First-principles data

According to BEEF-vdW, La2In3Al (Fmmm) has a density of states within about 0.4 eV of the Fermi level of 0.641 states/eV per atom.
At the LDA level, the point defect Pb(Al) in Sc6Al2N (Fm-3m, cubic) (1 of 8 replaced) shows a density of states within about 0.4 eV of the Fermi level of 0.867 states/eV per atom.
According to mBEEF, the neutral point defect Zn(Hf) in YHf2Zn6 (P6/mmm, hexagonal) (cell size N_atoms = 27) (remark: doubtful: the average over energy may be far from the value at the Fermi level itself, and can even change the other way) has a density of states within about 0.4 eV of the Fermi level of 0.557 states/eV per atom.
At the HISS level, the neutral point defect O(i) in Sc2S (P4/nmm, tetragonal) (cell size N_atoms = 24) shows a density of states within about 0.4 eV of the Fermi level of 0.537 states/eV per atom.
According to PBEsol, La2Cu3AuAs4 (C222, orthorhombic) has a density of states within about 0.4 eV of the Fermi level of 0.241 states/eV per atom.
At the r2SCAN-L level, In substituting for Pd in BaPdGa6 (P4/mmm) (1 in 4) shows a density of states within about 0.4 eV of the Fermi level of 0.312 states/eV per atom.
At the PBEsol level, the neutral point defect V(Te) in YAsTe (P4/nmm, tetragonal) (cell size N_atoms = 48) shows a density of states within about 0.4 eV of the Fermi level of 0.262 states/eV per atom.
According to PBEsol, the neutral point defect V(O) in LaCu2O4 (I41/a, tetragonal) (cell size N_atoms = 28) has a density of states within about 0.4 eV of the Fermi level of 0.398 states/eV per atom, a spin polarisation near the Fermi level of 13.86 %, a net spin moment of the cell of 1.777 μB and a largest spin moment on one atom of 0.291 μB.
At the AM05 level, Pb substituting for Pt in BaPtN (P42/mmc) (1 in 8) shows a density of states within about 0.4 eV of the Fermi level of 0.411 states/eV per atom.
At the rev-vdW-DF2 level, Y4PtSe2S (P2/m) shows a density of states within about 0.4 eV of the Fermi level of 0.564 states/eV per atom.
According to GAM, Br substituting for C in rock-salt HfC (Fm-3m) (1 in 16) has a density of states within about 0.4 eV of the Fermi level of 0.221 states/eV per atom.
At the r2SCAN+SOC level, TiTaRu2 (Cmmm, orthorhombic) shows a density of states within about 0.4 eV of the Fermi level of 0.955 states/eV per atom.
At the PBEsol level, the point defect Mo(V) in body-centered cubic vanadium (1 of 32 replaced) shows a density of states within about 0.4 eV of the Fermi level of 1.545 states/eV per atom.
At the r²SCAN level, the point defect Pt(Co) in Ru2IrCo (P-6m2, hexagonal) (12.5% Pt doping) shows a density of states within about 0.4 eV of the Fermi level of 0.964 states/eV per atom and a spin polarisation near the Fermi level of 2.43 %.
According to HISS, the point defect Cu(Pd) in MoPd2 (I4/mmm, tetragonal) (1 of 18 replaced) has a density of states within about 0.4 eV of the Fermi level of 0.539 states/eV per atom.
According to BLYP, Ga2Al4N5P (P3m1) has a density of states within about 0.4 eV of the Fermi level of 0.047 states/eV per atom.